Simulation summary

H-terminated GaN(000-1), reaction NH2(g) + H* → NH3(g) (abstraction by a radical) at a surface N atom, H on three top atoms in four, 1.05 nm² cell by r2SCAN+rVV10 -> N-H distance at the transition state (a bond that the reaction forms) 1.26 Å, N-H distance at the transition state (a bond that the reaction breaks) 1.25 Å, lower bound on the transition state's imaginary frequency 1479 cm-1
clean β-Mo2N(001), etch step *NH + HBr(g) → Br (on 3 Mo) + *NH-H (HBr splitting its H-Br bond; once the site has reacted with 1 HBr), 1.44 nm² cell by r2SCAN+rVV10 (remark: r2SCAN+rVV10's magnetism here may be an artefact; the saddle covers only a later part of the step; the surface is metastable, as it has a lower form) -> N-H distance at the transition state (a bond that the reaction forms) 1.34 Å, Br-H distance at the transition state (a bond that the reaction breaks) 6.01 Å, lower bound on the transition state's imaginary frequency 1059 cm-1